[r²SCAN] Ca3Au4Al4 [Immm] (remark: metallic, and in good metals electrons carry most of the heat): bulk-to-shear modulus ratio = 2.60, longitudinal wave speed c_L = 4.08 km/s, shear-wave speed c_s = 2.06 km/s, Debye sound velocity v_D = 2.30 km/s, Debye temp. = 251 K, minimum phonon thermal conductivity = 0.61 W/m-K